DFT results

| Compound | Space group | Case | Method | Remark | Result |
|---|---|---|---|---|---|
| V3TiC2P2 | P3m1 | v_{P}^{0} (next to 3 Ti and 3 V), 32-atom simulation cell | HSEsol | - | density of states within about 0.4 eV of the Fermi level 0.355 states/eV per atom |
| BiInAu | C2/m | - | HSE | - | density of states within about 0.4 eV of the Fermi level 0.328 states/eV per atom |
| Rh4IrSr2Sb3 | P-4m2 | - | optB88-vdW | - | density of states within about 0.4 eV of the Fermi level 0.712 states/eV per atom |
| AlCu2Pt | C2/m | Cu_{Pt}^{0}, 36-atom simulation cell | r²SCAN+SOC | - | density of states within about 0.4 eV of the Fermi level 0.300 states/eV per atom |
| ZnNi3Si2 | P6/mmm | Co_{Ni}, sublattice concentration 1/18 | r²SCAN | - | density of states within about 0.4 eV of the Fermi level 0.405 states/eV per atom |
| Ca4PdAu2Ag | R-3m | neutral Ag vacancy, 32-atom cell | r²SCAN+D3(BJ)+SOC | - | density of states within about 0.4 eV of the Fermi level 0.547 states/eV per atom |
| Zn3Pd2Sc | P6/mmm | - | BEEF-vdW | - | density of states within about 0.4 eV of the Fermi level 0.557 states/eV per atom |
| Co4UB | P6/mmm | Sr_{U} (18-fold site), sublattice concentration 1/6 | r²SCAN | doubtful | density of states within about 0.4 eV of the Fermi level 0.862 states/eV per atom; spin polarisation near the Fermi level -54.51 %; net spin moment of the cell 11.96 μB; largest spin moment on one atom 2.304 μB |
| V5Se2S2 | C2/m | - | GGA-PBEsol | - | density of states within about 0.4 eV of the Fermi level 0.669 states/eV per atom |
| BiIrZr6Sb | P-6 | - | r²SCAN | - | density of states within about 0.4 eV of the Fermi level 0.746 states/eV per atom; energy of mixing from Zr6IrSb2 and Zr6IrBi2 in the P-62m structure -1.207 meV/atom |
| SnZn2Pt9 | P4/mmm | - | HISS | - | density of states within about 0.4 eV of the Fermi level 0.500 states/eV per atom |
| La10Ge3As3 | P-62m | Si_{Ge}, sublattice concentration 1/6 | rev-vdW-DF2 | - | density of states within about 0.4 eV of the Fermi level 0.952 states/eV per atom |